Computed values

Q: What does B3LYP-D4/C-PCM give for the intermediate in the aqueous cleavage of the Ge-Si bond of Ge(SiH3)(OH)2-SiH3 (a cluster model of SiGe) by two HF (3 further explicit waters, etchant at 1 mol/L, its parts already together, direct path with no adduct; at this point: with the bond broken and a new group on the center)?
A: The Ge–Si(leaving group) distance is 4.194 angstrom, the length of the new Ge-F bond is 1.785 angstrom and the angle between the newly formed bond and the leaving-group bond is 124 °.

Task: estimate the r²SCAN result for B-Gd co-doped wurtzite AlN with 4.17% B and 4.17% Gd on the cation sites (stress-free, one quasi-random Al44B2Gd2N48 cell).
Answer: static relative permittivity εr normal to c at constant strain 8.60 and ε33^S (static) 9.83

Q: What does LAK on r2SCAN geometries give for an In atom (neighbours O at 2.11, 2.12, 2.13, 2.16 and 2.21 Å; nearest metal Zn at 3.06 Å; 3.95 Å from the defect) at an O vacancy (charge +1; the missing O was bonded to 1 In and 2 Zn; nearest metals Zn at 1.7 Å, Zn at 2.2 Å, In at 2.2 Å, Zn at 2.8 Å and In at 3.2 Å) in a-In–Ga–Zn–O with cation ratio In:Ga:Zn = 1:1:2 (remark: a learned potential made the glass; it may ionize in a larger cell; this form is never the stable one in HSE06)?
A: The s contribution to the local spin moment in the PAW sphere is 0.003 electrons, the on-site p spin magnetisation within the PAW radius is 0.000 electrons and the d spin density integrated over the atom's PAW sphere is 0.001 electrons.

Q: What does CCSD(T)//ωB97X-D3(BJ) give for the EI fragmentation MnI + e⁻ → I⁺ + Mn + 2e⁻ in the gas phase (remark: not checked against measurements; includes a large, rough spin-orbit shift)?
A: The minimum energy thermochemically required for the reaction at 0 K is 12.41 eV.

Task: estimate the ωB97M-V//ωB97X-D3(BJ) result for the fragmentation of gaseous Ge(NH2) into Ge⁻ and NH2 upon electron attachment (remark: not checked against measurements).
Answer: minimum energy thermochemically required for the reaction at 0 K 2.47 eV

Q: What does r²SCAN give for an O atom (bonded to 2 In and 1 Zn; 3.34 Å from the defect) at interstitial H (charge -1; as H on metal; nearest metals Zn at 1.7 Å, In at 1.9 Å, Zn at 2.9 Å, In at 2.9 Å and In at 3.4 Å) in amorphous InGaZnO4 of low density (5.53 g/cm³) (remark: such values missed their lab check; a learned potential made the glass; usually not the lowest form at this charge)?
A: The ¹⁷O quadrupolar coupling constant C_Q is 2.03 MHz and the quadrupolar asymmetry is 0.78.

Q: What does DD-PBE0 on HSE06 geometries give for the N_O-N_O complex in zincite (ZnO) (charge +1, spin 1/2, about C1 symmetry, nucleus: N with 1 N at 1.18 Å and 2 Zn at 2.10 to 2.16 Å, part of the defect and with the most spin) (remark: this charge is never the stable one)?
A: The ¹⁴N Fermi contact hyperfine constant is 9.79 MHz, the ¹⁴N dipolar HFCC A_dip (A∥ = A_iso + 2A_dip) is 25.4 MHz, the CQ(¹⁴N) is 4.99 MHz and the site spin magnetisation (Voronoi-cell integration) is 0.440 electrons.

Task: estimate the BEEF-vdW on rev-vdW-DF2 geometries result for an ordered monolayer of the thiol C18H38S (R-SH → RS* + H*, R = octadecyl, H* on a surface anion) on bare rutile TiO2(110) (3.49 molecules per nm², 2 per cell) (remark: this kind of calculation missed its lab check; sensitive to the slab's thickness; such changes were mostly too negative; protons moved, so the layer isn't quite the equation's product).
Answer: surface-dipole contribution to the work function change on coating (vacuum-level step, no band bending) -1.09 eV

Task: estimate the r2SCAN on r2SCAN+rVV10 geometries result for an N atom (in Cl4H2NSi2; bonded to 2 H and Si; accepting an H bond from O, donating an H bond to O) of the adsorbed product of the step O-Si(SiCl3)Cl2* + NH3 → O-Si(SiCl3)Cl(NH2)* + HCl (earlier: Si2Cl6 binds at O-H and loses Cl as HCl; SiCl3 = trichlorosilyl) on α-cristobalite SiO2(101) with 4.9 Q³ silanols/nm² (coverage 0.61 per nm²) (remark: the product may have lower forms).
Answer: N Bader charge (ground state) -1.64 e, QTAIM charge of N in the presence of the core hole, including the hole's charge -1.41 e and ΔN_Bader of the adsorbate (core-hole state minus ground state, overestimates charge transfer) 0.12

Q: What does r2SCAN on r2SCAN+rVV10 geometries give for an S atom (in OS; bonded to O, and to Si and Ni of the surface) of reacted SOCl2 (split into OS (on Ni and Si) and 2 × Cl (on Si)) on bare NiSi (010) substrate (Pnma axes, b < a, c) (coverage 0.89 per nm²) (remark: the thin slab distorts; the surface is metastable, as it has a lower form; other products may be lower)?
A: The S Bader charge (ground state) is 0.02 e, the QTAIM charge of S in the presence of the core hole, including the hole's charge is -0.03 e and the ΔN_Bader of the adsorbate (core-hole state minus ground state, overestimates charge transfer) is 0.83.

Task: estimate the PBE0-D3(BJ)/SMD//B3LYP-D4 result for the aqueous-phase reaction of SiH(NH2)2–NHSiH3 (hydrogen-rich nitride or polysilazane cluster model) with HF plus H3O⁺ that breaks the Si–N bond (3 further explicit waters, etchant at 1 mol/L, its parts already together, associative path) (remark: this method missed its lab check).
Answer: relative Gibbs energy of the pre-reactive complex (25 °C, separated reactants as zero) -31.5 kJ/mol, ΔG_TS1 vs. isolated reactants (Si–F bond making plus 4 H transfers, T = 25 °C) -16.7 kJ/mol, free energy of intermediate 1 (adduct) at 25 °C with respect to the separated reactants -101.9 kJ/mol, ΔG‡(TS2) with respect to the separated reactants for Si–O bond formation at 25 °C -79.3 kJ/mol, Gibbs free energy change from the separated reactants to the second intermediate, an adduct, at 25 °C -96.6 kJ/mol and Gibbs free energy change at 25 °C from the separated reactants to the third transition state (3 H transfers) -81.5 kJ/mol

Q: What does transition-state theory on optB88-vdW//r2SCAN+rVV10 give for tetrakis(dimethylamido)hafnium adsorbed on a full inhibitor layer of methanesulfonic acid (bound by MeSO3H → CH3SO3* + ½ H2; 6.1 per nm²) on bare W(110) surface (1.48 nm² cell, gas at 10 Pa) (remark: not checked against measurements; with estimated vibrations)?
A: The base-10 logarithm of the equilibrium fractional coverage of the intact adsorbate at 250 °C, without reactions is -6.9.

Q: What does r²SCAN give for the point defect O_i in Al3YN4 (Cm, #8) (an ordered alloy)?
A: The Q_Bader(O), q = 0 is -1.12 e and the Q_Bader(O), q = -2 is -1.67 e.

Task: estimate the rev-vdW-DF2 result for substitutional N at the Ru site 2.1 Å below the Al/Ru-terminated RuAl(110) surface (N relaxes off the site) (remark: this method missed its lab check on pure metals).
Answer: substitution energy E_sub with NH3 gas minus 3/2 H2 as the N reservoir and solid Ru as the Ru reservoir 1.99 eV and segregation energy ΔE_seg referenced to a like site 4.2 Å beneath the surface (negative values favour this site) -0.61 eV

Q: What does HSE06 ΔSCF give for an O atom (bonded to 2 Si at 1.61 to 1.62 Å with an angle of 142°; 5.9 Å into the amorphous SiO2 from the interface) in a stack of orthorhombic HfO2(100) on amorphous SiO2 (remark: atoms' shifts narrowly missed their lab check; one small model of the interface; includes this model's interface dipole)?
A: The O 1s core-level shift relative to the mean binding energy inside orthorhombic HfO2 is 1.95 eV.

Q: What does optB88-vdW//rev-vdW-DF2 give for the dissociation of Si(CH3)(OC(CF3)(CHC(CF3)(O)))* into SiOC(CF3)(CHC(CF3)(O))* and CH3* on the Ru(0001) surface (remark: the same calculation in rev-vdW-DF2 missed its lab check)?
A: The forward activation barrier from the adsorbed reactant is 1.13 eV.